First-principles data

HSE06 on r2SCAN geometries gives a Zn atom (bonded to 4 O at 1.95 to 2.05 Å) in amorphous GaZnO_x (Ga/Zn = 1/5) (defect-free, quenched sample 4) (remark: such values missed their lab check; a learned potential made the glass) a zinc-67 quadrupolar coupling C_Q of -16.1 MHz.
HSE06 on r2SCAN geometries predicts that a Zn atom (bonded to 4 O at 1.89 to 2.12 Å) in amorphous Ga-Zn oxide (Ga:Zn = 1:2) (defect-free, quenched sample 7) (remark: such values missed their lab check; a learned potential made the glass) has a zinc-67 quadrupolar coupling C_Q of 21.5 MHz.
LAK on r2SCAN geometries predicts that a Zn atom (bonded to 4 O; 2.48 Å from the defect) at an O vacancy (charge +2; the missing O was bonded to 1 In and 3 Zn; nearest metals Zn at 2.3 Å, Zn at 2.3 Å, Zn at 2.5 Å, In at 2.5 Å and Zn at 3.1 Å) in amorphous InZnO_x (In/Zn = 1/3) (remark: such values missed their lab check; a learned potential made the glass; includes a lasting rearrangement of the glass) has a zinc-67 quadrupolar coupling C_Q of 39.8 MHz.
HSE06 on r2SCAN geometries gives a Zn atom (bonded to 5 O; to 4 O without the defect; 2.64 Å from the defect) at interstitial H (charge -1; as a hydroxyl; nearest metals Zn at 2.3 Å, Zn at 2.4 Å, Ga at 2.6 Å, Zn at 2.6 Å and In at 3.0 Å) in amorphous phase of In-Ga-Zn-O with 1:3:6 cation stoichiometry (remark: such values missed their lab check; a learned potential made the glass; metals trap two of the electrons, and in HSE06 such forms are almost never as stable as charge +1; includes a lasting rearrangement of the glass) a zinc-67 quadrupolar coupling C_Q of 32.6 MHz.
LAK on r2SCAN geometries gives a Zn atom (with a share of the trapped electrons; neighbours O at 1.96, 2.01 and 2.13 Å; nearest metal Zn at 2.41 Å; 2.05 Å from the defect) at an O vacancy with one H 2.2 Å away (charge -1; as H on metal; the missing O was bonded to 1 Ga and 3 Zn; the metals nearest to the vacant site are Zn at 1.5 Å, Zn at 1.9 Å, Zn at 2.1 Å, Ga at 2.3 Å and Ga at 3.4 Å) in amorphous GaZnO_x (Ga/Zn = 1/1) (remark: such values missed their lab check; a learned potential made the glass; the structure isn't a minimum in HSE06; metals trap two of the electrons) a zinc-67 quadrupolar coupling C_Q of -18.8 MHz and a quadrupole asymmetry parameter η of 0.70.
LAK on r2SCAN geometries predicts that a Zn atom (bonded to 4 O; 3.04 Å from the defect) at interstitial H (charge -1; as H on metal; nearest metals In at 1.8 Å, Zn at 1.8 Å, Zn at 2.8 Å, Zn at 2.9 Å and Zn at 3.0 Å) in amorphous In-Zn oxide (In:Zn = 1:5) (remark: such values missed their lab check; a learned potential made the glass; usually not the lowest form at this charge) has a zinc-67 quadrupolar coupling C_Q of -26.0 MHz.
LAK on r2SCAN geometries predicts that a Zn atom (neighbours O at 1.89, 1.96, 1.98 and 2.05 Å; nearest metal Ga at 2.98 Å; 2.34 Å from the defect) at interstitial H (charge +1; as a hydroxyl; nearest metals Zn at 2.3 Å, Ga at 2.4 Å, Zn at 2.5 Å, Ga at 2.7 Å and Ga at 3.2 Å) in amorphous GaZnO_x (Ga/Zn = 2/1) (remark: such values missed their lab check; a learned potential made the glass; includes a lasting rearrangement of the glass; the sign means little, as η is near 1) has a zinc-67 quadrupolar coupling C_Q of 23.9 MHz and a quadrupole asymmetry parameter η of 0.96.
HSE06 on r2SCAN geometries gives a Zn atom (bonded to 5 O at 1.99 to 2.43 Å) in amorphous In-Zn oxide (In:Zn = 1:2) (defect-free, quenched sample 7) (remark: such values missed their lab check; a learned potential made the glass) a zinc-67 quadrupolar coupling C_Q of 19.1 MHz.
LAK on r2SCAN geometries predicts that a Zn atom (neighbours O at 1.81, 1.86 and 2.01 Å; nearest metal In at 2.82 Å; 2.73 Å from the defect) at an O vacancy (charge +2; the missing O was bonded to 1 Ga and 2 Zn; nearest metals Zn at 2.0 Å, Ga at 2.4 Å, Zn at 2.7 Å, Zn at 2.8 Å and Ga at 3.3 Å) in amorphous phase of In-Ga-Zn-O with 2:1:3 cation stoichiometry (remark: such values missed their lab check; a learned potential made the glass; includes a lasting rearrangement of the glass; the sign means little, as η is near 1) has a zinc-67 quadrupolar coupling C_Q of 47.6 MHz and a quadrupole asymmetry parameter η of 0.93.
LAK on r2SCAN geometries predicts that a Zn atom (bonded to 4 O; 3.33 Å from the defect) at interstitial H (charge +1; as a hydroxyl; nearest metals Ga at 2.4 Å, Zn at 2.6 Å, In at 2.7 Å, Ga at 3.2 Å and Zn at 3.3 Å) in amorphous InGaZnO4 of low density (4.75 g/cm³) (remark: such values missed their lab check; a learned potential made the glass; includes a lasting rearrangement of the glass) has a zinc-67 quadrupolar coupling C_Q of -14.6 MHz.
LAK on r2SCAN geometries gives a Zn atom (bonded to 5 O; to 4 O without the defect; 3.98 Å from the defect) at an O vacancy (charge +2; the missing O was bonded to 4 Zn; nearest metals Zn at 1.9 Å, Zn at 2.0 Å, Zn at 2.2 Å, Zn at 2.5 Å and Zn at 3.4 Å) in amorphous phase of In-Ga-Zn-O with 1:1:4 cation stoichiometry (remark: such values missed their lab check; a learned potential made the glass; includes a lasting rearrangement of the glass) a zinc-67 quadrupolar coupling C_Q of 14.4 MHz.
LAK on r2SCAN geometries predicts that a Zn atom (bonded to 4 O; to 5 O without the defect; 2.64 Å from the defect) at an O vacancy (charge +2; the missing O was bonded to 2 In, 1 Ga and 1 Zn; nearest metals Ga at 2.1 Å, In at 2.3 Å, Zn at 2.6 Å, In at 3.1 Å and Zn at 3.3 Å) in amorphous phase of In-Ga-Zn-O with 1:2:1 cation stoichiometry (remark: such values missed their lab check; a learned potential made the glass; the sign means little, as η is near 1) has a zinc-67 quadrupolar coupling C_Q of 26.4 MHz.